First-principles data

Q: What does DFT-r2SCAN give for Sb_S in FeS [P4/nmm, No. 129] (Sb doping level: 25%)?
A: The density of states within about 0.4 eV of the Fermi level is 0.786 states/eV per atom.